Calculated properties

gaseous ScCp2(SiH3), name: bis(cyclopentadienyl)(silyl)scandium by G0W0@ωB97X-D3(BJ)//ωB97X-D3(BJ) (remark: not checked against measurements) → E$_{B}$ of occupied level 13 (numbered from the HOMO, degenerate levels grouped) 18.2 eV, E$_{B}$ of occupied level 14 (numbered from the HOMO, degenerate levels grouped) 22.7 eV, E$_{B}$ of occupied level 15 (numbered from the HOMO, degenerate levels grouped) 27.1 eV, E$_{B}$ of occupied level 16 (numbered from the HOMO, degenerate levels grouped) 37.8 eV
the reaction CH3CCH* → CH3CC* + H* on W(110) by rev-vdW-DF2 (remark: not checked against measurements) → reaction energy relative to isolated adsorbed species, without coadsorbate interactions -0.02 eV
SiMe3Cl adsorbed on GaN(10-10), with one OH on each top Ga and one H on each top N, molecular adsorbate, areal density 1.01 nm⁻² by HSE06-D3//r2SCAN+rVV10 (remark: not checked against measurements; at best metastable, as a reacted form is lower in r2SCAN+rVV10) → E$_{ads}$ (negative for stable adsorption) -0.59 eV
Si$_{0.5}$Ge$_{0.5}$(100)-(2×1):H (one H per dimer atom), etch step (*Ge)2(*SiH)Ge• + FNO(g) → (*Ge)2(*SiH)GeF + NO(g) (the dangling bond taking F from FNO), 1.22 nm² slab model by r2SCAN+rVV10 (remark: one random arrangement of the alloy) → Δμ per cell along the outward normal (final minus initial surface, any gaseous product removed) -0.21 e Å
Si substituting for Ni at the coincidence interface of Si-terminated NiSi2(111) with O-terminated α-quartz SiO2(0001), one antisite atom per 0.88 nm², matched at 7:4 surface cells, rotated by 19.1°, SiO2 strained by 2.4% and 2.4% by r2SCAN (remark: not checked against measurements; an idealized interface, with no sites tried inside the SiO2; the partner has distorted) → impurity segregation energy at the most favourable site with respect to a substitutional lattice site in bulk NiSi$_{2}$ (negative = exothermic) -1.06 eV
the third transition state in the aqueous cleavage of the Si-O bond of Si(OH)3-OB(OH)2 (a cluster model of borosilicate glass) by HF2⁻ with NH4⁺, 3 further explicit waters, etchant at 1 mol/L, its parts already together, associative path; at this point: Si-O breaks by B3LYP-D4/C-PCM → Si–O distance to the leaving group 2.235 Å, abs(ν$_{imag}$) 116 cm^-1
beta-Ga$_{2}$O$_{3}$ (010) (clean surface), surface Ga atom (bonded to 3 O, and to Cl of the adsorbate; 0.1 Å above the adsorbate-free surface's top heavy atom; one of 2 alike) beside the adsorbed product of the step TiCl4 → TiCl3* + Cl*, adsorption density 0.73 nm⁻² by r2SCAN+rVV10 (remark: the surface is metastable, as it has a lower form; the product may have lower forms) → minimum Ga–O bond length 1.75 Å, max. Ga-O bond distance 1.91 Å, interatomic distance of the Ga-Cl bond (substrate to adsorbate) 2.25 Å
bare WC(0001), ending in W, ordered monolayer of the phosphonic acid C10H6F17O3P (R-PO(OH)2 → RPO3H* + ½ H2, R = 1H,1H,2H,2H-perfluorodecyl), 3.42 molecules per nm², 1 per cell by rev-vdW-DF2 (remark: this kind of calculation missed its lab check; such changes were mostly too negative) → coating-induced work function change -0.72 eV
second transition state in the aqueous cleavage of the Si-O bond of Si(OH)3-OH by HF2⁻, 2 further explicit waters, etchant at 1 mol/L, associative path; at this point: Si-O breaks and H transfer by ωB97M-V/SMD//B3LYP-D4 → bond order (Wiberg) of the Si–O linkage to the departing fragment 0.34, partial charge on the central Si from IAO population analysis 1.93 e, IAO charge q(O) of the leaving atom -0.73 e
monoclinic HfO$_{2}$ (P2$_{1}$/c, No. 14), pair made of a Ti atom occupying a Hf lattice site and a S atom occupying an O lattice site, charge +1, spin 1/2, on the O site with 3 Hf at a mean 2.08 Å, about C1 symmetry, nucleus: Hf with 6 O at 2.07 to 2.19 Å and 1 S at 2.49 Å, 2.49 Å from the atom with the most spin by r2SCAN on HSE06 geometries (remark: this charge is never the stable one; the isotropic part lacks core polarization) → ¹⁷⁷Hf isotropic hyperfine parameter a$_{iso}$ -14.6 MHz, axial part (A∥ − A$_{iso}$)/2 of the ¹⁷⁷Hf hyperfine tensor -0.82 MHz
amorphous In-Zn-O with In:Zn = 1:5, Zn atom (bonded to 4 O; 2.71 Å from the defect) at interstitial H (charge -1; as H on metal; nearest metals Zn at 1.7 Å, Zn at 1.8 Å, Zn at 2.2 Å, Zn at 2.7 Å and Zn at 2.7 Å) by r2SCAN (remark: not checked against measurements; a learned potential made the glass; usually not the lowest form at this charge; without the cell's charged background, about 0.2 eV higher per unit of positive charge; with the core hole its sign may differ) → Zn 1s XPS binding energy shift (initial-state approximation) referenced to the mean of all Zn sites in the defect-free film -0.01 eV, defect-induced initial-state shift in the Zn 1s binding energy of the same atom -0.18 eV
CdTe, pair made of an interstitial H atom and an As atom occupying a Te lattice site, charge 0, atom: Cd with 1 As at 2.62 Å and 3 Te at 2.86 to 2.87 Å, 2.6 Å from the defect by r2SCAN → ground-state Bader charge of Cd 0.58 e, Bader charge difference Δq of Cd (defective minus pristine crystal) -0.02 e
ordered Hf$_{0.5}$Zr$_{0.5}$O$_{2}$ (Pc, No. 7), pair made of a W atom occupying a Hf lattice site and a Sr atom occupying a Hf lattice site, polar orthorhombic phase, Hf and Zr in alternate (001) planes, charge +1, spin 1/2, about C1 symmetry, nucleus: Sr with 8 O at 2.31 to 3.04 Å, part of the defect, 2.32 Å from the atom with the most spin by HSE06 (remark: this charge is never the stable one; the isotropic part lacks core polarization) → a$_{iso}$(⁸⁷Sr) -19.3 MHz, b(⁸⁷Sr) (hyperfine convention A∥ = a + 2b) -6.90 MHz
WSe$_{2}$, primary knock-on tungsten atom, 2H phase, Se coordination 6, 150 atoms, 0 K, r2SCAN+rVV10 a and c, recoil ~3° from the direction opposite one bond, 42° from the nearest bond, polar angle 47° from c, impact parameter 1.4 Å relative to the Se atom 3.9 Å ahead, one trajectory, recoil energy 24.8 eV by r2SCAN molecular dynamics → distance of the primary knock-on atom (PKA) from its initial position at 96.32 fs 2.65 Å, distance of the primary knock-on atom (PKA) from its initial position at 143.34 fs 3.03 Å, distance of the primary knock-on atom (PKA) from its initial position at 210.89 fs 3.33 Å, distance of the primary knock-on atom (PKA) from its initial position at 320.12 fs 3.50 Å, distance of the primary knock-on atom (PKA) from its initial position at 473.75 fs 3.45 Å, distance of the primary knock-on atom (PKA) from its initial position at 706.25 fs 3.14 Å
gaseous Ir(CH2CHCHCH2)(CH3O) by ωB97X-D3(BJ) → dipole moment 1.43 D
the gas-phase ligand exchange BH(CH3)2 + AlH3 → BH2CH3 + AlH2(CH3) by collision-limit rate theory on ωB97M-V//ωB97X-D3(BJ) (remark: not checked against measurements; no saddle was found, and the real rate may be far lower; the pair may be trapped as a complex) → upper bound on log10(reaction probability per collision) at 100 °C (high-pressure limit) -0.6, upper bound on log10(reaction probability per collision) at 200 °C (high-pressure limit) -0.4, upper bound on log10(reaction probability per collision) at 300 °C (high-pressure limit) -0.2, upper bound on log10(reaction probability per collision) at 400 °C (high-pressure limit) -0.2
bare Cu(100), ordered monolayer of the carboxylic acid C13H23F3O2 (R-COOH → RCOO* + ½ H2, R = 12,12,12-trifluorododecyl), 3.94 molecules per nm², 1 per cell by optB88-vdW on rev-vdW-DF2 geometries (remark: this kind of calculation missed its lab check; such changes were mostly too negative; noisy by about 0.05 eV) → coating-induced work function change 0.41 eV
Mo at the Rh(111)/TiN(111) coincidence interface with N-terminated TiN, area per solute 1.00 nm², supercell with 16:13 surface cells, rotation angle 13.9°, in-plane strains in TiN of -0.4% and -0.4% by r2SCAN (remark: not checked against measurements; an idealized interface, with no sites tried inside the TiN; the host has moments that may be an artifact) → free-surface segregation energy of a solute from a substitutional site in bulk Rh to the TiN fracture surface (negative if bound) 0.37 eV
clean ($\bar{1}$11)-oriented monoclinic ZrO$_{2}$ surface, F atom (bonded to 3 Zr of the surface) of reacted CF2 (split into CF (on O and Zr) and F (on Zr)), adsorption density 0.75 nm⁻² by PBEsol ΔSCF on r2SCAN+rVV10 geometries (remark: its lab check passed, but had no case like this; other products may be lower) → F 1s core ionization energy (relative to the vacuum level of the surface with no adsorbate, calibrated using one experimental peak) 689.02 eV
F on N's site with added H near the interface of Al2O3 on GaN(0001), at a depth of 0.4 Å in GaN, measured from interface 1 between its Ga face (0001) and Al$_{2}$O$_{3}$ by r2SCAN (remark: one site in one model; one charge is only metastable; includes a wider rearrangement of the stack; the same calculation in HSE06 missed its lab check) → (+1/0) charge transition level above the VBM of GaN 2.86 eV, (+1/-1) charge transition level above the VBM of GaN 2.42 eV
product complex of the gas-phase ligand exchange Ni(acac)2 + Al(CH3)3 → Ni(acac)(CH3) + Al(acac)(CH3)2, triplet; acac: acetylacetonate by ωB97X-D3(BJ) → additional inter-reactant O–Al bond distance 1.85 Å, order of the additional oxygen-aluminum bond between the two reacting species from Mayer analysis 0.60, Hirshfeld charge of the first reactant fragment 0.24 e, sum of atomic spin populations over the first reactant 1.80
MgO, pair made of a N atom occupying an O lattice site and a Li atom occupying a Mg lattice site, lowest-energy structure taken separately for each charge by HSE06 (remark: not checked against measurements) → transition level ε(−/0) measured from the VBM 1.71 eV, dε(0/-1)/dP, referenced to the VBM 4 meV/GPa, ∂(E$_{CBM}$ − ε(0/-1))/∂P 60 meV/GPa
reaction HfCpNCl* → HfNCl* + (Cp)* on Hf/N-terminated HfN(100) by harmonic transition-state theory on optB88-vdW//rev-vdW-DF2 (remark: the same calculation in rev-vdW-DF2 missed its lab check on barriers; the saddle has no imaginary mode on a rigid slab; close to its periodic image, so may depend on the cell's size; the barrier may be too low, as DFT didn't follow the whole path; DFT didn't follow the whole path) → log10 of the forward rate constant in s⁻¹ at 200 °C -1.0, log10 of the forward rate constant in s⁻¹ at 300 °C 1.5, log10 of the forward rate constant in s⁻¹ at 400 °C 3.2, common logarithm of the rate constant of the back reaction in s⁻¹ per site, at 300 °C and unit coverages 3.8
Al(CH3)2Cl adsorbed on Al-terminated RuAl(100) precovered with 2.5 (EtCp) per nm², 1.61 nm² cell by RPBE//rev-vdW-DF2 (remark: the same calculation in rev-vdW-DF2 missed its lab check on clean surfaces; the search may have missed a lower arrangement of the layer; the clean surface's cell may differ in width) → coverage-induced change in adsorption energy from the clean surface (positive if weaker) 1.94 eV
hexagonal 2H-MoTe$_{2}$ (P63/mmc) with Te sites 1.56% occupied by As (4.1×10²⁰ dopants/cm³), layered crystal in bulk form, neutral dopant superlattice, r2SCAN+rVV10 cell parameters of the undoped host, SOC excluded by TASK on r2SCAN+rVV10 geometries (remark: not checked against measurements; the sampled k-points may miss some valleys) → depth of the Fermi level below the VBM (pristine host, same hole density, compensating jellium) 0.114 eV
HfSiO$_{4}$ (I4$_{1}$/amd, No. 141), Mn atom occupying a Hf lattice site, charge 0, spin 3/2, about C2v symmetry, nucleus: O with 1 Si at 1.64 Å, 1 Mn at 2.10 Å and 1 Hf at 2.27 Å, 2.1 Å from the atom with the most spin, mean of 2 alike by DD-PBE0 on HSE06 geometries → isotropic hyperfine parameter a for ¹⁷O -4.50 MHz, ¹⁷O anisotropic hfi parameter (A∥ − a)/2 1.79 MHz, ¹⁷O NQCC -4.79 MHz, N↑ − N↓ in the atom's Voronoi cell -0.001 electrons
amorphous Ru36Al24O40, melt-quenched by PBEsol (remark: its elements have begun to separate, so it may depend on the cell's size; a learned potential made the glass) → gravimetric density 6.52 g/cm^3
prereaction complex for the ligand exchange ZrH$_{2}$Cl$_{2}$(g) + BH$_{3}$(g) → ZrH$_{3}$Cl(g) + BH$_{2}$Cl(g), 2S+1 = 1 by ωB97X-D3(BJ) → d(B–Cl) for the bond formed by the reaction 3.91 Å, B–Cl Mayer BO (bond made in the reaction) 0.00
Si(OSiH$_{3}$)F$_{2}$-OSiH$_{3}$ cluster model of SiO$_{2}$ at the fourth transition state of its aqueous Si-O bond cleavage by HF$_{2}$⁻, 2 further explicit waters, etchant at 1 mol/L, associative path; at this point: Si-O breaks by B3LYP-D4/C-PCM → Si–O distance to the leaving group 2.908 Å, abs(ν$_{imag}$) 68 cm^-1
bare Ir(111), ordered monolayer of the thiol C11H25NS (R-SH → RS* + ½ H2, R = 11-aminoundecyl), 5.24 molecules per nm², 1 per cell by BEEF-vdW on rev-vdW-DF2 geometries (remark: not checked against measurements) → work function of the unfunctionalized surface 5.72 eV
Co_Al substitution at the CSL Σ3 (112)[1$\bar{1}$0] symmetric tilt boundary in Al$_{3}$Sc with the L1_2 structure, optimal segregation site, A = 1.64 nm² per solute atom by r2SCAN → r$_{min}$(Co–Al) measured from the solute 2.53 Å, r$_{min}$(Co–Sc) measured from the solute 2.70 Å, local magnetic moment of the Co solute from Hirshfeld analysis 1.13 μB, cobalt solute atomic volume from Voronoi analysis 14.7 Å³
GeAsSe (Pnna), interstitial B by G₀W₀@r2SCAN + r2SCAN+rVV10 relaxation energies (remark: a lower state may be missing; the guest may have taken a host atom's site; a charge may not be stable; not converged with the cell's size; not checked against measurements) → transition level ε(0/+) measured from the VBM 1.39 eV